At the r2SCAN level, Sn3Ge [C2/m] (remark: doubtful: it includes the strain energy of another functional's geometry) shows an energy of formation of 0.2 eV per atom.
At the rev-vdW-DF2 level, InSbSeTe2 [Cm] shows an energy of formation of -0.2 eV per atom.
According to PBEsol, Y3SiF5 [P-62m, No. 189] has an energy of formation of -3.0 eV per atom.
At the PBEsol level, FePtNi2 [Cmmm, No. 65] shows an energy of formation of -0.1 eV per atom.
According to r2SCAN, BiGe2SbSe5 [P3m1, No. 156] (remark: doubtful: it includes the strain energy of another functional's geometry) has an energy of formation of -0.2 eV per atom.
According to PBEsol, Si5C3Ge2 [R3m, No. 160] has an energy of formation of 0.2 eV per atom.
At the rev-vdW-DF2 level, PbCdSe2 [P4mm, No. 99] shows an energy of formation of -0.3 eV per atom.
According to rev-vdW-DF2, VSnS2Se2 [P3m1, No. 156] has an energy of formation of -0.6 eV per atom.
At the PET-OMat-S (machine-learned potential) level, K3GaP2 [C2/c, No. 15] shows an energy of formation of -0.4 eV per atom.
According to PBEsol, Co2HfWO8 [Amm2, No. 38] (remark: not the ground state; doubtful: it includes the strain energy of another functional's geometry) has an energy of formation of -1.7 eV per atom.
According to PET-MAD-S 1.6 (machine-learned potential), ScB5N6 [R32] (remark: doubtful: it includes the strain energy of another functional's geometry) has an energy of formation of -1.1 eV per atom.
According to rVV10, WSnS4 [P3m1, No. 156] has an energy of formation of -0.5 eV per atom.
At the MS2 level, WTaNbC3 [P3m1, No. 156] (remark: doubtful: it includes the strain energy of another functional's geometry) shows an energy of formation of -0.3 eV per atom.
At the PET-OMAD-S (machine-learned potential) level, YVAl6 [Cmmm] (Amm2 order with 80% unlike pairs) shows an energy of formation of -0.2 eV per atom.
According to PBE, Cd7S6Se [R3m] has an energy of formation of -0.6 eV per atom.
At the PET-OMAD-S (machine-learned potential) level, YScInN3 [C2/m, No. 12] (C2/m site ordering, fraction of unlike pairs = 71%) shows an energy of formation of -1.2 eV per atom.